Calculations on the Si_Cr defect in TiCr₂ (Fd3̄m, No. 227) (1 in every 16 substituted) with PBEsol yield a substitution energy of -1.3 eV.

Calculations on Sb substituting for Ca in cubic CaSiO3 perovskite (Pm-3m) (1 in 8) with r2SCAN (remark: doubtful: the cell's symmetry or starting geometry may have kept it from a lower structure) yield a substitution energy of 9.9 eV.

Calculations on the As_N defect (site 2 of 4) in ordered Ga₁.₂₅Al₀.₇₅NP (R3m, No. 160) (1 in every 12 substituted) with PBEsol yield a substitution energy of 0.3 eV.

Calculations on the Pb_Sn defect in dolomite-type BaB₂SnO₆ (1 in every 4 substituted) with HSE06 (remark: doubtful: it includes the strain energy of another functional's geometry) yield a substitution energy of 3.0 eV.

With BEEF-vdW, we obtain for the Cd_Hg defect (site 3 of 4) in Mg₂Hg₄Se₃Te₃ (P1, No. 1) (1 in every 12 substituted) (remark: doubtful: it includes the strain energy of another functional's geometry) a substitution energy of -1.0 eV.

With r2SCAN+rVV10, we obtain for the Bi_Sn defect (6-fold site) in Sn₄SbP₂ (R3̄m, No. 166) (1 in every 16 substituted) (remark: doubtful: it includes the strain energy of another functional's geometry) a substitution energy of 0.2 eV.

Calculations on the Ag_Pd defect (site 3 of 4) in Pd₂₀Te₇ (R3̄, No. 148) (1 in every 20 substituted) with PBEsol yield a substitution energy of 0.4 eV.

With HSE06, we obtain for Na substituting for Sr in SrO2 (Cmcm) (1 in 16) a substitution energy of 4.2 eV.

Calculations on Pb substituting for Al in Co2Al2Si (P-3m1) (1 in 12) with LDA (remark: doubtful: it includes the strain energy of another functional's geometry) yield a substitution energy of 2.2 eV.

With PBEsol, we obtain for the Se_Sb defect in ordered In₀.₈Ga₀.₂P₀.₆Sb₀.₄ (F222, No. 22) (1 in every 6 substituted) a substitution energy of -0.5 eV.

Calculations on the Mn_Mg defect in CaMgGa₂ (Fm3̄m, No. 225) (1 in every 8 substituted) with SOGGA yield a substitution energy of 1.1 eV.

With r2SCAN+SOC, we obtain for the Ti_Y defect in YCo₂Ga₂ (Cmme, No. 67) (1 in every 6 substituted) (remark: doubtful: it includes the strain energy of another functional's geometry) a substitution energy of 1.7 eV.

With r2SCAN+rVV10, we obtain for Bi substituting for Sb in NaHgPbSb (F-43m) (1 in 8) a substitution energy of 0.0 eV.

Calculations on the Ti_Cu defect in delafossite copper indium oxide (1 in every 7 substituted) with HSE06 (remark: doubtful: it includes the strain energy of another functional's geometry) yield a substitution energy of -0.5 eV.

With MACE-MPA-0 (machine-learned potential), we obtain for the Ru_Fe defect in Mn₂Fe₂PtNi₁₁ (P2/m, No. 10) (1 in every 4 substituted) a substitution energy of 1.1 eV.

Calculations on the Ta_Ti defect in a sheet of TiPtSe₄ (1 in every 6 substituted) with vdW-DF-cx (remark: doubtful: it includes the strain energy of another functional's geometry) yield a substitution energy of 1.4 eV.

With r2SCAN, we obtain for Co substituting for Ni (site 2 of 3) in Ba6Ni5O15 (R32) (1 in 5) a substitution energy of -0.4 eV.

With HSE06, we obtain for the Co_Fe defect in FeSb₄ (C2, No. 5) (1 in every 6 substituted) a substitution energy of -0.6 eV.

Calculations on the Pb_Sn defect in Mg₃SnSe₄ (I4̄2m, No. 121) (1 in every 5 substituted) with rSCAN (remark: doubtful: it includes the strain energy of another functional's geometry) yield a substitution energy of -0.7 eV.

Calculations on the Cr_Ti defect in NiAs-type titanium monosulfide (1 in every 18 substituted) with PET-OMat-S (machine-learned potential) yield a substitution energy of 2.1 eV.

Calculations on Ca substituting for La in La2AgF8 (C2/m) (1 in 6) with r2SCAN+SOC (remark: doubtful: it includes the strain energy of another functional's geometry) yield a substitution energy of 4.0 eV.

With HSE06, we obtain for the Zn_Ga defect (site 2 of 2) in ordered In₀.₂Ga₀.₈As₀.₄Sb₀.₆ (F222, No. 22) (1 in every 12 substituted) (remark: doubtful: it includes the strain energy of another functional's geometry) a substitution energy of 0.7 eV.

With MACE-MPA-0 (machine-learned potential), we obtain for the Co_Ni defect in MgIrNiGa (F4̄3m, No. 216) (1 in every 8 substituted) a substitution energy of 0.4 eV.

With MACE-MPA-0 (machine-learned potential), we obtain for the Zn_Ga defect (site 3 of 4) in CdGa₅Al₅O₁₆ (Cm, No. 8) (1 in every 5 substituted) a substitution energy of 2.1 eV.

With r2SCAN, we obtain for Ge substituting for P in InGa3P2As2 (P-4m2) (1 in 8) a substitution energy of 1.5 eV.

With PET-OMAD-S (machine-learned potential), we obtain for the Ta_Zr defect (site 1 of 2) in ordered ZrPtSe₃.₅Te₀.₅ (P3m1, No. 156) (1 in every 6 substituted) (remark: doubtful: it includes the strain energy of another functional's geometry) a substitution energy of 2.0 eV.

Calculations on the Se_Ge defect in Bi₂Ge₃O₉ (P6₃/m, No. 176) (1 in every 6 substituted) with HSE06 yield a substitution energy of 4.3 eV.

Calculations on the Al_Sn defect (site 2 of 4) in Au₆CuInSn₈ (P3̄m1, No. 164) (1 in every 24 substituted) with HSE06 yield a substitution energy of -0.2 eV.

With HSE06, we obtain for the W_Al defect in 211 MAX phase Ti₂AlC (1 in every 8 substituted) a substitution energy of 3.0 eV.

Calculations on the Hg_In defect in In₆GaN₇ (R3̄, No. 148) (1 in every 12 substituted) with vdW-DF3-opt1 (remark: doubtful: it includes the strain energy of another functional's geometry) yield a substitution energy of 2.8 eV.

With PET-OMat-S (machine-learned potential), we obtain for the Na_Ti defect in rock-salt titanium nitride (Fm3̄m, No. 225) (1 in every 27 substituted) a substitution energy of 3.1 eV.

With PET-OMat-S (machine-learned potential), we obtain for Li substituting for Zn in Zn3N2 (Ia-3) (1 in 24) a substitution energy of -0.9 eV.